First-principles data

[r²SCAN] Si, Ga on a lattice site adjacent to a F interstitial, charge 0, C1 symmetry, atom: the defect's F, with 1 Si and 1 Ga as neighbours: Si–F–Ga bond angle = 161 degrees